According to AMSET without the carriers' screening of phonons (r²SCAN's bands fitted to HSE06's, with spin-orbit coupling), RbCu3Se2 (P-3m1) has a Fröhlich scattering fraction for electrons in the impurity-free crystal at 600 K of 98 %, an n-type power factor anisotropy at 600 K (AMSET, best-axis peak over worst-axis value at the same doping) of 1.9, an AMSET-calculated best-axis power factor (PF) at 600 K, maximized over electron concentration of 15.2 μW/(cm K²), a σ (AMSET, ne = 10¹⁹ cm⁻³, T = 600 K) of 18 S/cm and an AMSET carrier mobility at an n-type doping level of 10¹⁹ cm⁻³ and T = 600 K of 11 cm2/V·s.
According to r²SCAN, the (105) face of Cd3Ti4 (I4/mmm, tetragonal) has a work function of 4.00 eV.
According to r²SCAN+rVV10, the (201) face of Hf3Si2 (P4/mbm, tetragonal) has a work function of 4.29 eV.
According to anisotropic Eliashberg theory in PBEsol, Sn2CaSr2N2 (P2_1/m, monoclinic) has a critical temperature within the anisotropic Migdal–Eliashberg formalism of 0.0 K.
At the HSE06 level, W2SnO8 (C2/c, monoclinic) shows a theoretical minimum direct energy gap of 4.25 eV.
According to r²SCAN, nickel triphosphide (Im-3, cubic) has a magnetic moment per atom of 0.00 μ_B/atom.
According to r²SCAN+rVV10, the (11-21) surface of GeSe2 (P-3m1) has a surface energy per unit area of 0.26 J/m2.
According to r²SCAN+rVV10, Sc7Si2Te2 (Imm2, orthorhombic) has a G-modulus of 44 GPa and an elastic modulus of 112 GPa.
At the r²SCAN level, VSeBr (I-4m2, tetragonal) (remark: the magnetic order is undecided) shows a largest atom-resolved magnetic moment of 1.85 μ_B and a spontaneous magnetization of 0.00 T.
According to Boltzmann equation in r²SCAN+rVV10, lanthanum diarsenide (P2_1/c, monoclinic) (temperature: 800) has an average relative linewidth ⟨Γ/ω⟩ at 800 K from the r2SCAN phonon Boltzmann equation of 3.82 %.
At the r²SCAN+rVV10 level, spinel CdY2Se4 shows a G-modulus of 19 GPa and an elastic modulus of 51 GPa.
At the r²SCAN level, the (100) surface of Cr5Si (Cmmm) shows a surface energy per unit area of 2.20 J/m2.
At the r²SCAN+rVV10 level, In5GeSb3Te (P1, triclinic) shows a ΔHf of -0.20 eV per atom.
According to r²SCAN+U, Fe4O5 (Cmcm, orthorhombic) has a density ρ of 5.58 g/cm3 and a signed distance to the hull of all other phases (positive above) of 68 meV/atom.
At the r²SCAN's bands fitted to HSE06's (with spin-orbit coupling) level, AlZnSbTe (R3m, rhombohedral) shows an Eg of the adopted band structure in HSE06 with spin-orbit interaction of 1.77 eV.
At the HSE06 level, baddeleyite-type scandium oxide fluoride shows a Nv*K* for holes (HSE06) of 10.8, a mh* in the lightest direction (HSE06) of 0.69 m_0, a HSE06 minimum direct VB1–VB2 splitting near the VBM of 0.00 eV, an assured hole Fermi surface complexity factor (HSE06) of 6.0 and an assured hole density-of-states effective mass (HSE06) of 4.82 m_0.